First-principles data

Calculations on tetragonal O6 Ra1 Sr1 Ti2 (P4/mmm, tetragonal) with DD-r2SCANH with spin-orbit coupling yield an excess of the least direct gap over the band gap by DD-r2SCANH of 0.00 eV. Calculations on triclinic Bi3 O7 Ta1 (P-1, triclinic) with r2SCAN+rVV10 yield a formation energy of -1.9 eV/atom. With DFT (r2SCAN), we obtain for rhombohedral Nd6 Np1 O12 (R-3, rhombohedral) (remark: 4f moments left out; the magnetic order is undecided) a largest atomic moment of 1.04 μB, a magnetisation of 0.04 T and a lead of parallel spins over the best other order of 0.0 meV per magnetic atom. With Boltzmann equation in r2SCAN, we obtain for orthorhombic perovskite lanthanum chromite (remark: without scattering by spins) a ratio of the best direction's lattice thermal conductivity to the worst's at 300 K by the Boltzmann equation in r2SCAN of 1.36, a lattice thermal conductivity in its worst direction at 300 K by the Boltzmann equation in r2SCAN of 4.79 W/(m K), a mean lattice thermal conductivity at 300 K by the Boltzmann equation in r2SCAN of 5.89 W/(m K) and a mean lattice thermal conductivity in r2SCAN at 300 K in grains of 20 nm of 2.63 W/(m K). Experimentally, it has a thermal conductivity of 0.04 W/(cm K) (perovskite). With DFT (r2SCAN), we obtain for kappa-phase Zr9Mo4B a formation energy of -0.1 eV/atom. Calculations on Pd8Ge (I4/mmm) with r2SCAN+rVV10 yield a magnetic moment of 0.0 μB/atom. With G0W0@r2SCAN, we obtain for orthorhombic S1 Ti2 (Pnnm, orthorhombic) a lifetime of electrons at 2 eV by G0W0 of 5.7 fs, an inelastic mean free path of electrons at 2 eV by G0W0 of 0.9 nm, an inelastic mean free path of electrons at 5 eV by G0W0 of 0.3 nm, a lifetime of holes at 2 eV by G0W0 of 3.6 fs and an inelastic mean free path of holes at 2 eV by G0W0 of 0.5 nm. With DFT (r2SCAN), we obtain for MoAlGe (P3212) a shear modulus of 121 GPa and a Young's modulus of 295 GPa. Calculations on orthorhombic K1 N3 Si2 (Cmc2_1, orthorhombic) with DFT (r2SCAN) yield an electronic permittivity of 4.18, a lowest optical vibration of 196 cm⁻¹, a highest vibration at Γ, with the longitudinal shift of 1284 cm⁻¹ and a polar coupling factor 1/ε∞ − 1/ε0 of 0.1197. Calculations on hexagonal Co7 Pd1 (P-6m2, hexagonal) with DFT (r2SCAN) yield a formation energy of 0.1 eV/atom. With r2SCAN with independent particles and HSE06's gap, at long wavelengths, we obtain for trigonal Al4 Ga2 O9 (P-3c1, trigonal) a long-wave birefringence by independent particles of 0.018 and a long-wave refractive index by independent particles of 1.78. Calculations on rhombohedral Pb2 Sn1 Sr1 Te4 (R-3m, rhombohedral) with hybrid DFT (HSE06) yield a calculated least direct gap of 1.17 eV. Calculations on SiTe (Cmc21) with rev-vdW-DF2 yield a magnetic moment of 0.0 μB/atom. With G0W0@r2SCAN, we obtain for γ-indium(III) selenide an electrons' onset of fast impact ionisation by G0W0 of 5.94 eV, a calculated band gap by G0W0, as the ionisation rates use it of 2.24 eV, a holes' onset of fast impact ionisation by G0W0 of 3.8 eV and a lifetime of electrons 15 eV above the conduction bottom by G0W0 of 0.58 fs. Measurements on it find a band gap of 1.81 eV (γ). With Boltzmann equation in r2SCAN, with Gd's mass set to 78, we obtain for tetragonal As1 Gd4 Se3 (I4/mmm, tetragonal) (temperature: 300, mass of: Gd, mass: 78.0) (remark: without scattering by electrons or spins; metallic, and in good metals electrons carry most of the heat; the lattice part leaves out scattering by electrons, so may be too high) a lattice thermal conductivity along b at 300 K by the Boltzmann equation in r2SCAN, with one element's mass changed of 32.16 W/(m K) and a lattice thermal conductivity along c at 300 K by the Boltzmann equation in r2SCAN, with one element's mass changed of 25.03 W/(m K). Calculations on the (0001) surface of Gd6IrO12 (R-3) with DFT (r2SCAN) yield an ionization potential of 5.6 eV.